DFT results

Crystal & System & Theory & Remark & Result \\
\hline
polar Pca2_1 HfO$_2$(001) slab between the (111) faces of two gold electrodes shorted together & 8-cation-layer monodomain film, abrupt interfaces, face-centered cubic gold strained to match, cubic fluorite as the polarization reference & r2SCAN+rVV10 & not checked against measurements; an electrode reconstructed & out-of-plane E-field in the film (negative if depolarizing) 0.2 MV/cm \\
bare Ru(0001) & reaction [C7H5O]* + HfCp(NMe2)3 → NMe2* + [C7H5O]Hf(C5H5)(NMe2)2* (HfCp(NMe2)3 = (cyclopentadienyl)tris(dimethylamido)hafnium) at a full inhibitor layer of benzaldehyde (bound by benzaldehyde → C7H5O* + ½ H2; 2.5 per nm²), 1.57 nm² cell, gas at 10 Pa & transition-state theory on r2SCAN+rVV10 & not checked against measurements; a higher saddle may lie on the way; a surface atom is drawn up, over an unknown barrier; from a constrained structure, not a true saddle; the product can fall back, so it assumes a further step that takes 1 s; with estimated vibrations & log10 of the net rate per site in s⁻¹ at 150 °C, ignoring competing reactions -32.7; log10 of the net rate per site in s⁻¹ at 250 °C, ignoring competing reactions -30.4; log10 of the net rate per site in s⁻¹ at 350 °C, ignoring competing reactions -28.8 \\
a-SiO$_2$ (4.1 OH/nm²) & reaction O-H* + MoOF4 → O-MoOF3* + HF, surface cell area 1.45 nm², p = 10 Pa & transition-state theory on optB88-vdW//r2SCAN+rVV10 & r2SCAN+rVV10 missed its lab check on sticking probabilities; one patch of a glass that a learned potential made; the slab has a lower form & log10 of the net rate per site in s⁻¹ at 150 °C, ignoring competing reactions 4.3; log10 of the net rate per site in s⁻¹ at 250 °C, ignoring competing reactions 4.1; log10 of the net rate per site in s⁻¹ at 350 °C, ignoring competing reactions 3.6; log10 of the net rate per site in s⁻¹ at 450 °C, ignoring competing reactions 3.1 \\
NH$_2$/NH-terminated β-Si$_3$N$_4$(0001) (6.0 NH$_2$ nm⁻², 6.0 NH nm⁻²) & band of the antisymmetric N-H stretch of weakly hydrogen-bonded NH2 bonded to Si (2 modes per cell) at the reacting site before the step N-H* + SiMe2(NMe2)2 → N-SiMe2(NMe2)* + HNMe2, in-plane cell area of 1.5 nm² & r2SCAN+rVV10 & not checked against measurements & per-cell infrared absorption intensity for light polarized normal to the surface 7.2 km/mol \\
bare Cu(111) surface & MoO2Cl2 adsorbed on a full inhibitor layer of butanethiol (bound by BuSH → C4H9S* + ½ H2; 6.1 per nm²), less one molecule per cell,, surface cell area 1.48 nm², p = 10 Pa & transition-state theory on r2SCAN+rVV10 & not checked against measurements; the inhibitors move aside, over an unknown barrier; with estimated vibrations & log10 of the fractional coverage of physisorbed or chemisorbed intact molecules in equilibrium with the gas at 400 °C, not counting reactions -3.8 \\
H-terminated Si(110) except at the reaction site & reaction H2S(g) → SH* + H* (dissociative adsorption) at two bonded surface atoms (bare Si and bare Si), A = 1.25 nm² per surface cell & HSE06-D3(BJ)//r2SCAN+rVV10 with a CCSD(T) cluster correction & r2SCAN+rVV10 missed its lab check on barriers & activation energy with respect to the adsorbed reactant 0.29 eV; transition state energy with respect to the isolated reactants -0.52 eV; activation energy of the reverse reaction 2.26 eV \\
the reaction CNH* → CN* + H* on Hf/N-terminated HfN(100) & - & r2SCAN+rVV10//rev-vdW-DF2 & not checked against measurements; the program warned about an electronic state & reaction energy at infinite separation of the adsorbed species -1.02 eV \\
bare W(110) & Cl atom (bonded to Mo, and to 2 W of the surface) of intact adsorbed MoO2Cl2, coverage 0.88 per nm² & r2SCAN+rVV10 & partly dissociated, with a bond stretched by over 18%; at best metastable, as a reacted form is lower & d_Cl-Mo 2.63 Å; d$_{min}$(Cl_ads–W_surf) 2.54 Å; max. Cl-W bond length (adsorbate-substrate) 2.73 Å; z coordinate relative to the highest non-hydrogen atom of the slab without adsorbate 2.3 Å \\